Computed values

DFT-r2SCAN gives Ga2MgCa (#123) an absorption cross section per particle volume (C_abs/V) for a small sphere immersed in water, 400 to 700 nm of 21 μm²/μm³ and an absorption cross section per particle volume (C_abs/V) for a small sphere immersed in water, 700 to 1350 nm of 2.0 μm²/μm³.
r2SCAN+rVV10 gives Ce3LaRb4Te8 (#166) a ΔEf of -1.68 eV atom⁻¹.
DFT-r2SCAN predicts that SnNi8Y3 (#160) has a maximum ρλ over the transport axes of 25.3 ×10⁻¹⁶ Ω m² and a spin polarization of the current of -6 %.
r2SCAN shifted to the HSE06 gap gives Ba2VH6 (Fm-3m) a direct absorption onset at α = 10 μm⁻¹ of 3.51 eV, an absorption coefficient at 589 nm from direct transitions of 0.00 per μm and an ideal solar cell efficiency for a 0.5 μm thick absorber with direct absorption only of 2.5 %.
DFT-r2SCAN predicts that Au2Ti8C3N3 (#164) has an interband contribution to ε2 at 0.5 eV of 78, an interband contribution to ε2 at 0.75 eV of 75, an interband contribution to ε2 at 1 eV of 52, an interband contribution to ε2 at 1.25 eV of 45, an interband contribution to ε2 at 1.5 eV of 27 and an interband contribution to ε2 at 2 eV of 19.
DFT-r2SCAN gives CuCaN (#63) a computed direct gap Eg^dir of 0.60 eV.
DFT-r2SCAN predicts that Mg3Si2 (#96) has a ΔEf of -0.01 eV atom⁻¹.
DFT-r2SCAN gives AuScSi (#189) a shortest Au–Si bond length of 2.51 Å and a shortest Sc–Si bond length of 2.79 Å.